crystal	method	result
B migration along Se–Si⁴⁺–O (Se replacing O) at the Si(111)/SiO<sub>2</sub> interface (model D, around site 27, Si–O–Si angles 148° and 131°)	HSE06 (VASP, on relaxed structures, arrangements: 3)	formation energy relative to the atom in crystalline Si 2.58 eV
As hopping along Si³⁺-O-Si⁴⁺ at a rough Si(001)/SiO2 interface (across 24: Si-O-Si 152°)	hybrid DFT (HSE06)	formation energy relative to the atom in crystalline Si 4.57 eV
O hopping along Si⁰-Si²⁺-O at a Si(001)/SiO2 interface, model A (entry 12: Si-Si 2.33 Å, Si-O-Si 138°)	hybrid DFT (HSE06)	formation energy relative to the atom in crystalline Si -0.44 eV; energy change in the hop 4.60 eV; migration barrier 5.04 eV
Si diffusion step under +0.3% strain at the rough interface of SiO<sub>2</sub> on (001)-oriented silicon (O-Si⁴⁺-O route around site 8, Si-O-Si bridges at 128° and 133°)	HSE06 (VASP, on a learned potential's structure, mesh: 2)	formation energy relative to the atom in crystalline Si 2.67 eV